Crystal & Space group & Method & Result \\
\hline
monoclinic Li$_{2}$GeSe$_{3}$ & Cc & r2SCAN & nearest-neighbour Ge–Se distance 2.30 Å; nearest-neighbour Li–Se distance 2.48 Å \\
MnPdGe & P-62m & r2SCAN & nearest-neighbour Pd–Ge distance 2.48 Å; nearest-neighbour Mn–Ge distance 2.71 Å \\
RbKFe2Se4 & C2 & r²SCAN+rVV10 & nearest-neighbour Fe–Se distance 2.35 Å; nearest-neighbour K–Se distance 3.44 Å; nearest-neighbour Rb–Se distance 3.46 Å \\
Y3MgAg4 & P4/mmm & r2SCAN & nearest-neighbour Mg–Ag distance 3.05 Å; nearest-neighbour Y–Ag distance 3.05 Å \\